| Crystal | Space group | System | Theory | Remark | Result |
|---|---|---|---|---|---|
| triclinic NaH4O2I | P-1, No. 2 | Cl dopant on an I site, 1-in-6 replacement | HSE06 hybrid DFT | - | lattice parameter a 5.934 angstrom; lattice parameter b 7.135 angstrom; c 7.068 angstrom; mean dopant–neighbour distance over the 4 closest atoms 2.425 angstrom; relative change in volume per atom -3.627 % |
| rhombohedral V7Al | R-3m, No. 166 | Zn dopant on an Al site, 1-in-4 replacement | r2SCAN+D3(BJ) | doubtful: it includes the strain energy of another functional's geometry | energy of substitution 0.6 eV |